First-principles data

1. Co3NiV8 in Pm-3m: revPBE mean density of states in a window of roughly ±0.4 eV centred on EF 1.558 states/eV per atom
2. AgCuO4 in No. 74, +2% uniaxial strain along [010], other dimensions held: DFT (LDA) mean density of states in a window of roughly ±0.4 eV centred on EF 0.774 states/eV per atom, largest local magnetic moment (spin contribution) 0.012 μB
3. InCuO in No. 67: DFT-PBE mean density of states in a window of roughly ±0.4 eV centred on EF 0.142 states/eV per atom
4. Li2Mn2CoO8 in C2/m: DFT-PBEsol (remark: doubtful) mean density of states in a window of roughly ±0.4 eV centred on EF 0.370 states/eV per atom, spin polarization near EF 70.05 %, largest local magnetic moment (spin contribution) 2.245 μB
5. 4H-BaRuO3 in No. 194, +3% biaxial strain in the (0001) plane, other dimensions held: DFT-PBEsol (remark: doubtful) mean density of states in a window of roughly ±0.4 eV centred on EF 0.638 states/eV per atom
6. Al3Ga3N4As2 in No. 38, at 10 GPa: DFT-PBEsol mean density of states in a window of roughly ±0.4 eV centred on EF 0.204 states/eV per atom
7. ZrFe4Al8 in No. 139, spins ferromagnetic: LAK mean density of states in a window of roughly ±0.4 eV centred on EF 0.436 states/eV per atom, spin polarization near EF -21.84 %, largest local magnetic moment (spin contribution) 2.092 μB
8. RbTaF3 in No. 221, on the lattice of RbVF3: DFT-PBE (remark: doubtful: a missing or small moment may come from starting with too little spin, or none) mean density of states in a window of roughly ±0.4 eV centred on EF 0.859 states/eV per atom, c11 194.2 GPa, c12 72.40 GPa, c44 -15.91 GPa
9. W3ReS5Se3 in No. 156: r2SCAN+D3(BJ) mean density of states in a window of roughly ±0.4 eV centred on EF 0.240 states/eV per atom
10. SnSi9C2 in No. 8, -2% uniaxial strain along [010]: GFN1-xTB (tight binding) mean density of states in a window of roughly ±0.4 eV centred on EF 0.147 states/eV per atom, total energy per atom referenced to zero strain 2.942 meV atom⁻¹, tension-positive uniaxial stress -2.330 GPa
11. TaFe6Si6 in No. 191: DFT-r2SCAN (remark: not the ground state) mean density of states in a window of roughly ±0.4 eV centred on EF 0.495 states/eV per atom, spin polarization near EF -23.52 %, largest local magnetic moment (spin contribution) 2.208 μB
12. Co4B3 in No. 15, +3% uniaxial strain along [010]: DFT-PBEsol mean density of states in a window of roughly ±0.4 eV centred on EF 0.926 states/eV per atom, spin polarization near EF -17.32 %, largest local magnetic moment (spin contribution) 0.238 μB, total energy per atom referenced to zero strain 5.866 meV atom⁻¹, tension-positive uniaxial stress 7.805 GPa
13. δ-MoN in P63mc, +2% uniaxial strain along [0001], other dimensions held: WC mean density of states in a window of roughly ±0.4 eV centred on EF 0.431 states/eV per atom
14. Ba2LaAg3O7 in No. 47: DFT-PBEsol mean density of states in a window of roughly ±0.4 eV centred on EF 0.233 states/eV per atom
15. Ga4Al2N3As3 in P3m1: DFT-PBEsol mean density of states in a window of roughly ±0.4 eV centred on EF 0.095 states/eV per atom
16. Ta4Co6RhCu in No. 8, -0.8% biaxial strain in the (100) plane: DFT-PBEsol mean density of states in a window of roughly ±0.4 eV centred on EF 1.258 states/eV per atom, spin polarization near EF -8.17 %, largest local magnetic moment (spin contribution) 0.894 μB, total energy per atom referenced to zero strain 2.332 meV atom⁻¹, average in-plane normal stress (+ tensile, − compressive) -3.718 GPa